Computed values

AlNbO4 in Imm2, +3% biaxial strain in the (001) plane, other dimensions held | PBEsol (remark: doubtful) | direction-averaged hole mass mh (harmonic mean): 1.671 m_0